First-principles data

When Cu$_{2}$InAlO$_{4}$ (space group P2/m) is calculated with DFT (PBEsol), the lowest zone-centre optic mode frequency (negative when imaginary) is 53.83 cm⁻¹.

We ran PBE+D3(BJ) on PtSeS (space group P$\bar{3}$m1) and found that its density is 9.198 g/cm3, its average nearest-neighbor distance is 2.461 Å, its unit-cell parameter a is 3.673 Å, its length of lattice vector c is 9.460 Å and its ⟨d$_{NN}$⟩ (Pt site, 6-fold coordination) is 2.461 Å.

We ran PET-OMAD-S (machine-learned potential) on TiMo$_{3}$ (space group R$\bar{3}$m) (remark: without LO-TO splitting) and found that its highest-frequency Γ mode without LO–TO splitting is 280 cm⁻¹.

When Fe$_{4}$CoB$_{2}$Si (space group I4/mcm) is calculated with DFT (PBE), the unit-cell parameter a is 5.453 Å and the length of lattice vector c is 10.30 Å.

We ran PBE+D3(BJ) on W$_{2}$Mo$_{2}$Se$_{3}$Te$_{5}$ (space group Pm) and found that its density of states within about 0.4 eV of the Fermi energy is 0.336 states/eV per atom.

We ran DFT-LDA on In2AlAs2Sb (space group Imm2) (+2% uniaxial strain along [001]) and found that its computed bandgap energy is 0.00 eV.

When WMoSe$_{2}$Te$_{2}$ (space group P3m1) (+2.25% equibiaxial strain in (0001)) is calculated with PBE+D3(BJ) (remark: doubtful), the total (electronic + ionic) dielectric constant is 16.8.

We ran DFT (PBE) on LiMg2Pt (space group Fm-3m) (+2% biaxial strain in the (111) plane, other dimensions held) and found that its average nearest-neighbor distance is 2.781 Å, its smallest first-neighbour distance of lithium is 2.783 Å and its d$_{max}$ from Li to its first coordination shell is 2.831 Å.